GGA-PBEsol gives Cs<sub>2</sub>GeF<sub>2</sub>BrCl<sub>3</sub> (No. 42) (remark: doubtful: the cell and its end members may not have kept one structure) a mixing energy relative to Cs<sub>2</sub>GeF<sub>2</sub>Cl<sub>4</sub> and Cs<sub>2</sub>GeF<sub>2</sub>Br<sub>4</sub> in the I4/mmm structure of 2.092 meV per atom.
HSE predicts that Cs<sub>2</sub>GeF<sub>2</sub>Br<sub>2</sub>Cl<sub>2</sub> (No. 69) (remark: doubtful: the cell and its end members may not have kept one structure) has a mixing energy relative to Cs<sub>2</sub>GeF<sub>2</sub>Cl<sub>4</sub> and Cs<sub>2</sub>GeF<sub>2</sub>Br<sub>4</sub> in the I4/mmm structure of 1.981 meV per atom.